{"formula": "a shorted capacitor of wurtzite Ga0.67Sc0.33N (0001) between Ni-ended NiAl(001) electrodes", "case": "8 cation planes thick, ordered alloy with zigzag chains of the rarer cation, CsCl-type NiAl strained to fit the film, abrupt single-domain model, at the interface that the polarization points toward", "xc": "r²SCAN+rVV10", "remark": "not checked against measurements", "number of contacts from film Sc to electrode Ni, normalized by interface area [per nm²]": 11.7, "d_min(Sc_film–Ni_electrode) [angstrom]": 2.58, "mean separation of film Sc and electrode Ni atoms in contact across the interface [angstrom]": 2.92, "number of contacts from film Sc to electrode Al, normalized by interface area [per nm²]": 1.2, "d_min(Sc_film–Al_electrode) [angstrom]": 3.19, "mean separation of film Sc and electrode Al atoms in contact across the interface [angstrom]": 3.19}